Simulation summary

Formula; Space group; Case; Functional; Result
trigonal Te; -; Br substitutional (Br_Te), 1 out of 27; PBE+D3(BJ); "lattice constant a 4.258 Å; doped-site bond distance d_avg, averaged over the 2 nearest neighbours 3.020 Å; relative change in mean atomic volume -1.198 %"
Ge3Si4; Cm; -; DFT-LDA; "lattice constant a 6.721 Å; lattice parameter b 3.880 Å; lattice parameter c 22.26 Å"
Co4NbW; F-43m; -; DFT (PBEsol); lattice constant a 6.586 Å
C54 Si2Ti; Fddd; Hf on the Ti site (Hf_Ti), 12.5% Hf substitution; DFT (PBE); "lattice constant a 4.838 Å; lattice parameter b 8.313 Å; lattice parameter c 8.614 Å; doped-site bond distance d_avg, averaged over the 10 nearest neighbours 2.750 Å; relative change in mean atomic volume 1.933 %"